DFT results

ZnNiN [No. 123]
functional: RPA@r2SCAN
remark: doubtful: it includes the strain energy of another functional's geometry
formation energy per atom: 0.22 eV atom⁻¹

Sr3ZrTi2O9 [P-3m1]
functional: DFT (r2SCAN)
calculated E_g (direct): 2.905 eV

Pt2PdFe9 [No. 123], uniaxial strain ∥ [001]: -1%
functional: DFT (r2SCAN)
net spin moment: 2.26 μB per atom

Li2HgSiS2Se2 [Fmm2]
functional: SevenNet-0+D3(BJ) (machine-learned potential)
formation energy per atom: -0.83 eV atom⁻¹

NbHfB2 [No. 38], with the lattice vectors of NbMoB2
functional: DFT (r2SCAN)
mean distance to the closest neighbouring atom: 2.107 angstrom
mean distance d_avg of the 7 nearest atoms from the Hf site: 2.411 angstrom

cubic PbVO3 [No. 221]
functional: DFT (r2SCAN)
D(E) averaged from about 0.2 eV below to about 0.2 eV above E_F: 0.312 states/eV per atom
electron spin polarization in an energy window around E_F: 99.83 %
maximum site-projected spin moment: 0.934 μB

IrCo3Ni [No. 44], +1% (010) biaxial strain
functional: hybrid DFT (HSE06)
D(E) averaged from about 0.4 eV below to about 0.4 eV above E_F: 0.398 states/eV per atom
maximum site-projected spin moment: 2.164 μB

alpha-Bi2SeO5, +3% (010) biaxial strain
functional: HSE06+D3(BJ)
calculated energy gap: 4.25 eV